HSE06@PBE predicts that ordered Ge0.5Si0.5O2 [I-4] (biaxial ε_∥ = +1.5%, (110) plane) has a computed direct band gap of 6.331 eV.

DFT-r2SCAN predicts that RbOH [P21/m] (+0.75% biaxial strain in the (010) plane) has an effective mass of electrons of 0.44 m_0.

DFT-r2SCAN gives AlNbO4 (aluminum niobate) [P-4m2] (remark: doubtful) an effective mass of electrons of 0.75 m_0.

DFT-PBEsol predicts that Cs2PdF6 (cesium palladium fluoride) [Fm-3m] (+2% strain along [111], no Poisson relaxation) (remark: doubtful) has a reciprocal of the direction-averaged inverse hole effective mass of 6.297 m_0.